Simulation summary

1. ScNiCu in No. 107, Pd replacing Cu (PdCu), substituted fraction x = 1/9: PET-OMat-S (machine-learned potential) ΔE_sub -0.7 eV
2. PdAgZnIn in No. 216, Ni replacing Zn (NiZn), substituted fraction x = 1/8: MACE-MPA-0 (machine-learned potential) ΔE_sub 0.5 eV
3. Au₃Sn₂Sb₂ in No. 12, Li replacing Au (LiAu) (7-fold site), substituted fraction x = 1/12: HSE06 ΔE_sub -0.2 eV
4. SrPt₂CuSi₂ in No. 164, As replacing Si (AsSi), substituted fraction x = 1/8: r2SCAN+SOC (remark: doubtful: it includes the strain energy of another functional's geometry) ΔE_sub 0.4 eV
5. WC-type NbN, Sc replacing Nb (ScNb), substituted fraction x = 1/18: HSE06 ΔE_sub 0.5 eV
6. RuCoGaGe in F-43m, Si substituting for Ga, 1 in 8: r2SCAN ΔE_sub -0.1 eV
7. MoSi₂C₃ in No. 186, N replacing C (NC) (next to 3 Mo and 1 Si), substituted fraction x = 1/24: MACE-MPA-0 (machine-learned potential) ΔE_sub -1.6 eV
8. L12 PtCu₃, As replacing Pt (AsPt), substituted fraction x = 1/8: r2SCAN ΔE_sub 0.6 eV